Compound & Symmetry & Functional & Calculated onset above band gap [eV] & Onset of direct absorption at 10 per μm [eV] & Direct absorption at 589 nm [per μm] & Efficiency of an ideal solar cell 0.5 μm thick by direct absorption [%] \\
\hline
K3Bi3ZrS8 & R-3m & r2SCAN shifted to the HSE06 gap + spin-orbit coupling & 0.43 & 2.42 & 0.00 & 12.1 \\
C32H22F2N6NiS4 & No. 2 & r2SCAN+rVV10 shifted to the HSE06 gap & 0.03 & 2.91 & 0.00 & 7.1 \\